DFT results

| Compound | Symmetry | Case | Method | Remark | Result |
|---|---|---|---|---|---|
| Al$_{0.25}$Ga$_{0.75}$N/Si$_{3}$N$_{4}$ heterostructure formed on the polar surfaces of Al$_{0.25}$Ga$_{0.75}$N | - | N atom (bonded to 4 Si at 1.73 to 1.93 Å; 5.0 Å from the defect's centre; 5.5 Å into the amorphous Si3N4 from the interface at the metal face (0001) of Al0.25Ga0.75N) at an N vacancy (charge +3; 3.7 Å into the amorphous Si3N4 from the interface at the N face (000-1) of Al0.25Ga0.75N) in a stack | HSE06 hybrid DFT | one small model of the interface; includes a wider rearrangement of the stack; atoms move off their sites; a bond of the stack has broken | ground-state intrinsic atomic orbital charge q$_{IAO}$ of N -1.03 e |
| (2×1) Ge(001) with Cl termination everywhere else | - | band of the antisymmetric Si-H stretch of SiH3 bonded to Ge (2 modes per cell) at the reacting site after the step SiH4(g) → SiH3* + H* (at the two atoms of one dimer (bare Ge and bare Ge)), supercell cross-section 2.6 nm² | r2SCAN+rVV10 | the product may have lower forms | intensity-weighted centroid of the harmonic frequencies 2256 1/cm; Morse-corrected vibrational frequency 2180 1/cm; harmonic vibrational frequency upon H-to-D isotopic substitution 1631 1/cm |
| PtH(CH$_{2}$CHCH$_{2}$)···GeH$_{3}$CH$_{2}$CHCH$_{2}$ product complex formed by gas-phase ligand exchange between Pt(CH$_{2}$CHCH$_{2}$)$_{2}$ and GeH$_{4}$ | - | 2S+1 = 1 | r2SCAN-D4//ωB97X-D3(BJ) | not checked against measurements | H − H(separated reactants) at 298 K -39.7 kJ/mol |
| a-InGaZnO$_{4}$ (6.9 OH/nm²) | - | band of the symmetric C-H stretch of CH3 bonded to N (2 modes per cell) at the reacting site before the step O-H* + O-SiMe2(NMe2)* → (O)2SiMe2* + HNMe2 (earlier: SiMe2(NMe2)2 binds at O-H and loses NMe2 as HNMe2), supercell cross-section 1.2 nm² | r2SCAN+rVV10 | one small patch, and a learned potential made the glass | mean bond length ⟨r⟩ of the stretching bonds 1.098 Å; axial component of the bond's Cartesian interatomic force constant 28.3 eV/Å² |
| Re(0001) (clean surface) | - | ordered monolayer of the amine C10H6F17N (R-NH2 → RNH2*, R = 1H,1H,2H,2H-perfluorodecyl) | BEEF-vdW on rev-vdW-DF2 geometries | this kind of calculation missed its lab check | packing density with the lowest energy per molecule among 2.54, 3.05 and 3.81 2.54 molecules/nm² |
| GaN(0001) with 75% OH and 25% H$_{2}$O on the top-layer Ga sites | - | C atom (in C5H16NSi, which has no bond to the surface; bonded to 3 H and Si; C-Si 1.85 Å; one of 2 alike) of reacted SiMe3(NMe2) (turned into C5H16NSi (with H from the slab, with no bond to the surface)), surface coverage 0.95 nm⁻² | PBEsol ΔSCF on r2SCAN+rVV10 geometries | its lab check passed, but had no case like this; the slab has an unscreened polarization field; the surface is metastable, as it has a lower form; the slab's own field lowers the top's lines by roughly 0.2 eV against the substrate's; other products may be lower | E$_{B}$(C 1s) (adsorbate-free surface E$_{vac}$ = 0, calibrated to one experimental line) 289.97 eV |
| a-In–Ga–Zn–O with cation ratio In:Ga:Zn = 1:4:1 | - | Zn atom (bonded to 5 O at 1.94 to 2.37 Å), quenched structure 8, no defects | LAK on r2SCAN geometries | such values missed their lab check; a learned potential made the glass; the sign means little, as η is near 1 | C_Q(⁶⁷Zn) -20.3 MHz |
| bare RuAl(110) surface | - | ordered monolayer of the alcohol C12H26O (R-OH → RO* + ½ H2, R = dodecyl), 5.32 × 10¹⁴ molecules/cm², 2 per cell | optB88-vdW on rev-vdW-DF2 geometries | not checked against measurements; r2SCAN+rVV10's magnetism here may be an artefact; noisy by about 0.05 eV | work function of the bare surface 4.91 eV |
| a-SiO$_{2}$ (4.1 OH/nm²) | - | band of the antisymmetric C-H stretch of CH3 bonded to Si (4 modes per cell) at the reacting site after the step O-H* + SiMe3(NEt2) → O-SiMe2(NEt2)* + CH4, supercell cross-section 1.5 nm² | r2SCAN+rVV10 | such values missed their lab check in r2SCAN+rVV10; one small patch, and a learned potential made the glass; the product may have lower forms | intensity-weighted centroid of the harmonic frequencies 3102 1/cm; Morse-corrected vibrational frequency 2975 1/cm; harmonic vibrational frequency upon H-to-D isotopic substitution 2293 1/cm |
| nitrogen at the [1-10] tilt Σ11 (113) symmetric coincidence-site-lattice grain boundary in FCC Au | - | area per solute atom of 0.71 nm² | RPBE | only its sign in r2SCAN was checked against measurements | Δ(2γ_int) per solute atom in the Rice-Wang model, solute in the as-cleaved position (negative = embrittling) -0.59 eV |
| bixbyite indium(III) oxide | Ia-3, no. 206 | Cd$_{In}$ defect, In site with C2 symmetry, charge state -1, free-carrier scattering neglected, defect concentration 1 × 10²⁰ cm⁻³ | HSE06 (partly with r2SCAN force constants) + T-matrix and Boltzmann transport | the same calculation in r2SCAN missed its lab check on dopants that give free carriers | lattice thermal conductivity κ$_{L}$ at 300 K in the mass-only approximation for defect scattering 12.8 W m-1 K-1 |
| amorphous indium gallium oxide with an atomic In:Ga ratio of 3:1 | - | O atom (bonded to 3 In and 1 Ga; 2.56 Å from the defect) at interstitial H (charge +1; as a hydroxyl; nearest metals In at 2.6 Å, Ga at 2.6 Å, Ga at 2.7 Å, In at 2.9 Å and In at 2.9 Å) | r2SCAN meta-GGA | such values missed their lab check; a learned potential made the glass | ¹⁷O quadrupolar coupling constant C_Q 2.81 MHz; quadrupole asymmetry parameter η 0.43 |